| Compound | Symmetry | Case | Method | Remark | Result |
|---|---|---|---|---|---|
| Ru(0001), with a quarter layer of O in hcp hollows (2×2) | - | MoO2Cl2 adsorbed, 1.01 nm² cell | transition-state theory on rev-vdW-DF2//r2SCAN+rVV10 | not checked against measurements | Arrhenius activation energy of molecular desorption at 250 °C 1.89 eV; log10(k<sub>des</sub>/s⁻¹) for molecular desorption at 150 °C -4.7; log10(k<sub>des</sub>/s⁻¹) for molecular desorption at 250 °C -0.4; log10(k<sub>des</sub>/s⁻¹) for molecular desorption at 350 °C 2.5; log10(k<sub>des</sub>/s⁻¹) for molecular desorption at 450 °C 4.6 |
| MgNi<sub>2</sub>Sn | Fm-3m | structure optimized with r2SCAN | PBEsol + Boltzmann transport with a constant mean free path | not checked against measurements | three-axis-averaged transverse orbital Δρ/ρ(0) at Bℓ = 100 T nm (ℓ the mean free path) 0.78 %; three-axis-averaged transverse orbital Δρ/ρ(0) at Bℓ = 1000 T nm (ℓ the mean free path) 19 %; longitudinal orbital MR ratio [ρ(B) − ρ(0)]/ρ(0) at Bℓ = 100 T nm, three-axis mean 0.16 %; longitudinal orbital MR ratio [ρ(B) − ρ(0)]/ρ(0) at Bℓ = 1000 T nm, three-axis mean 6.3 % |
| amorphous oxide of Ga and Zn in the atomic ratio 5:1 | - | O atom (bonded to 3 Ga; to 4 Ga without the defect; 3.39 Å from the defect) at interstitial H (charge -1; as H on metal; nearest metals Ga at 1.6 Å, Ga at 2.4 Å, Ga at 2.9 Å, Ga at 3.0 Å and Zn at 3.1 Å) | LAK on r2SCAN geometries | such values missed their lab check; a learned potential made the glass; usually not the lowest form at this charge | ¹⁷O QCC (C_Q) 3.27 MHz |
| gas-phase reaction PF3 + H2O → PF2(OH) + HF | - | - | transition-state theory on ωB97M-V//PBE0-D3(BJ) | not checked against measurements; the barrier from the reactants' complex may be much higher | log10 of the reaction frequency per molecule (s⁻¹) in 100 Pa of co-reactant at 200 °C -12.1; log10 of the reaction frequency per molecule (s⁻¹) in 100 Pa of co-reactant at 300 °C -9.5; log10 of the reaction frequency per molecule (s⁻¹) in 100 Pa of co-reactant at 400 °C -7.6 |
| thermal ALD of Mo on Mo(110) using Mo(C<sub>6</sub>H<sub>6</sub>)<sub>2</sub> and HCHO | - | doses: 10 Pa for 2 s then 100 Pa for 10 s, with 5 s purges | a mean-field microkinetic model on rev-vdW-DF2 (worse than guessing on published processes) | this model missed its lab check; the model has no sink for the precursor's carbon, so any that stays limits growth; saturation is unsure, as dense layers rebuild the surface; no growth of Mo, with solid C favoured; that may be false, as this functional puts deposition too far uphill; the precursor alone deposits more if its residues can form a compound | net Mo GPC at 400 °C 0.00 atoms/nm² |
| 3R-molybdenum(IV) sulfide | - | oxygen substitutional on sulfur, Wyckoff 3a site, 3-fold coordinated by Mo, mean neighbour distance 2.40 Å | r2SCAN+rVV10 | - | Bader charge of the O atom in charge state 0 -1.05 e |
| c-boron monophosphide | - | zirconium substitutional on boron, q = +1, Zr relaxed off-site, no electron–phonon scattering, defect density 1e20 cm⁻³ | r2SCAN + T-matrix and Boltzmann transport | this method missed its lab check on dopants that give free carriers | mean phonon-defect scattering rate at 1.5 THz (force-constant perturbation only) 0.14 ns⁻¹; mean phonon-defect scattering rate at 2 THz (force-constant perturbation only) 0.45 ns⁻¹; mean phonon-defect scattering rate at 3 THz (force-constant perturbation only) 2.5 ns⁻¹; mean phonon-defect scattering rate at 4 THz (force-constant perturbation only) 9.3 ns⁻¹; mean phonon-defect scattering rate at 6 THz (force-constant perturbation only) 180 ns⁻¹; mean phonon-defect scattering rate at 8 THz (force-constant perturbation only) 160 ns⁻¹ |
| bare Si(100) slab with p(2×2) dimer buckling | - | Al atom (bonded to O and 2 C, and to Si of the surface) of intact adsorbed AlMe2(OiPr), coverage 0.85 × 10¹⁴ cm⁻² | r2SCAN+rVV10 | at best metastable, as a reacted form is lower | interatomic distance between bonded Al and O atoms 1.93 Å; interatomic distance between bonded Al and C atoms 1.96 Å; Al–Si(surf) bond length 2.51 Å; height along the surface normal, measured from the adsorbate-free slab's topmost heavy atom 2.2 Å |